Computed values

Q: What does r2SCAN+D3(BJ) give for SSb₂Te₂ (Cm, monoclinic) (at 6 GPa)?
A: The lattice constant a is 14.31 Å, the lattice constant b is 4.005 Å, the lattice constant c is 9.120 Å, the density is 6.756 g/cm³, the mean distance to the nearest neighbour is 2.703 Å and the shortest distance from Sb to its first shell of neighbours is 2.475 Å.